r2SCAN+rVV10 with HSE06 band edges gives 1L-PtTeSe/1L-InSe (remark: this method failed a lab check: barrier for holes) a valence-band edge of InSe above that of PtTeSe of -0.858 eV.
r2SCAN+rVV10 predicts that MgPSe3 on InSe has an E_bind of 11.5 meV Å⁻², a d_int of 3.52 angstrom and an interface dipole Δ of -0.0500 eV.